DFT results

[HSE06] La3VO6 (Cmc21), (110) surface, ending in O over La, O and V, from the bulk band edges: electron affinity χ = 0.6 eV
[r2SCAN] monoclinic wolframite-type CuWO4 (100), terminated by a half-occupied layer of Cu over O, from the bulk band edges: electron affinity χ = 5.5 eV
[HSE06] MgCd2Te3 (010) (Cc), terminated by MgCdTe2 over MgCdTe2, from the bulk band edges: electron affinity χ = 3.8 eV
[r2SCAN+rVV10] ordered Mg0.25Cd0.75S (100) (P-43m), terminated by a half-occupied layer of Cd over 2 S, from the bulk band edges: electron affinity χ = 4.0 eV
[r2SCAN+rVV10] CuC4N2H4Cl2 (20-1) (C2/m), terminated by 2 H over 2 C, from the bulk band edges: electron affinity χ = 4.7 eV
[HSE06] AgAl5S8 (110) (F-43m), terminated by S (out of AlS2) over AlS (out of AlS2) and AgAl3S4, from the bulk band edges: electron affinity χ = 3.9 eV
[HSE06] Ti2Pt2GaSb (112) (I-42d), terminated by Ti over Ti and 2 Pt, from the bulk band edges: electron affinity χ = 2.8 eV
[r2SCAN] ZnSc2S4 (110) (Fd-3m), terminated by a half-occupied layer of ScS2 over ZnScS2, from the bulk band edges: electron affinity χ = 5.4 eV